Computed values

According to r2SCAN, LaNiSiN (space group P4/nmm) has a formation enthalpy of -1.23 eV/atom. According to MVS, CoMoF6 (space group R-3) (remark: not the ground state) has a density of states within about 0.2 eV of the Fermi energy of 1.078 states/eV per atom, a near-E_F spin polarization of -36.82 % and a highest spin moment of any atom of 2.820 Bohr magnetons. At the TM level, BaSrAuBi (space group F-43m) shows a computed lowest direct bandgap of 0.797 eV. According to TM, Fr2Ga2Sb2O (space group C2/m) has a computed E_g of 0.36 eV. According to PET-OMat-S (machine-learned potential), PrCoCuB2 (space group F222) (remark: doubtful: the cell and its end members may not have kept one structure) has a mixing enthalpy with respect to I4/mmm PrCo2B2 and I4/mmm PrCu2B2 of 102.1 meV/atom. According to HSE03+SOC, YAgAl (space group P-62m) (using the YCuAl cell parameters) has a computed E_g of 0.00 eV. According to r2SCAN+D3(BJ), Ba3AsBr3 (space group Pm-3m) (remark: doubtful) has an average electronic part of the relative permittivity of 4.566 and a zero-frequency electronic refractive index (directional average) of 2.137. At the LDA level, HfZr3Pd2 (space group P4mm) shows a formation enthalpy of -0.51 eV/atom. At the HSE06+D3(BJ) level, 1T-vanadium disulfide (+2.4% axial strain along [11-20] at fixed cross-section) shows a highest spin moment of any atom of 1.144 Bohr magnetons, a strain energy of 4.996 meV/atom and a stress along the uniaxial loading direction (positive for tension) of 3.825 GPa. At the PBEsol+SOC level, NiCu5 (space group C2/m) shows a computed E_g of 0.00 eV. According to r2SCAN, ordered Mg0.25Hg0.75Te0.25Se0.75 (space group Cm) (remark: without LO-TO splitting) has an ω_max(Γ) of 277 1/cm. At the LAK level, HfZrPtTe6 (space group Cm) shows a computed E_g of 0.24 eV. According to r2SCAN, Mg2CdZn3Te6 (space group P3m1) (+1.6% biaxial strain in the (0001) plane) has a softest optical mode frequency at q = 0 (negative if unstable) of 22.38 1/cm, an average electronic part of the relative permittivity of 6.755 and a zero-frequency electronic refractive index (directional average) of 2.599. According to HSE06, Zr3Ta6BC2 (space group C2/m) has a computed E_g of 0.00 eV. At the PBEsol level, cesium dichlorobromide (space group P63/mmc) shows a c11 of 10.70 GPa, a c12 of 7.45 GPa, a c13 of 6.66 GPa, a c33 of 10.33 GPa and a c44 of -0.34 GPa. At the optB88-vdW level, magnesium nitride (space group P63/mmc) ((0001)-plane biaxial strain: +1%) shows a strain energy of 2.215 meV/atom and an avg. in-plane stress (+ = tension) of 2.657 GPa.